Computed values

| Compound | Symmetry | System | Functional | Remark | Result |
|---|---|---|---|---|---|
| Hf2PtGe2 | C2/m | - | PBEsol | - | N(E) within ~0.2 eV of E_F 0.412 states/eV per atom; G_H 62.31 GPa; E_VRH 166.0 GPa; isotropic Poisson ratio (VRH) 0.332; longitudinal acoustic velocity (polycrystalline average) 4.316 km/s; v_t (polycrystal) 2.164 km/s |
| ScRh4Ga3 | R-3m | (10-10) facet, 3.7 Å film | PBEsol | doubtful | N(E) within ~0.2 eV of E_F 0.707 states/eV per atom |
| H2CoO2 | P-3m1 | free-standing 2D crystal, 1 layer | r²SCAN | - | N(E) within ~0.2 eV of E_F 0.984 states/eV per atom; near-E_F spin polarization -100 %; maximum atom-resolved spin moment 2.708 μB |
| Sr2Cu2Zn | Immm | (100) facet, 6.3 Å film | PBEsol | - | N(E) within ~0.2 eV of E_F 0.635 states/eV per atom |
| Sr2Ni4GeSi | P-3m1 | (10-10) facet, 3.5 Å film | HSE06 | doubtful | N(E) within ~0.2 eV of E_F 0.650 states/eV per atom |
| Hf2GaC | R-3m | (11-20) facet, 4.9 Å film | PBEsol | - | N(E) within ~0.2 eV of E_F 0.690 states/eV per atom |
| Ni2InTe | Pbcm | (010) facet, 10.2 Å film | r²SCAN | - | N(E) within ~0.2 eV of E_F 0.619 states/eV per atom |
| YNiIn | P-62m | - | HSE06 | doubtful | N(E) within ~0.2 eV of E_F 0.549 states/eV per atom |
| CoCuSn2 | P-6m2 | (11-20) facet, 8.0 Å film | HSE12s | - | N(E) within ~0.2 eV of E_F 0.416 states/eV per atom; near-E_F spin polarization 1.45 %; maximum atom-resolved spin moment 2.001 μB |
| V2MoFe | Fm-3m | (110) facet, 8.3 Å film | PBEsol | - | N(E) within ~0.2 eV of E_F 0.935 states/eV per atom |
| NbW6Mo5 | Immm | (001) facet, 13.4 Å film | r2SCAN+SOC | doubtful | N(E) within ~0.2 eV of E_F 0.601 states/eV per atom |
| BaAu4As2 | - | (100) film, about 12 Å thick (on the ordered crystal's own axes), with Ag for the outermost Au | BEEF-vdW | - | N(E) within ~0.2 eV of E_F 0.231 states/eV per atom |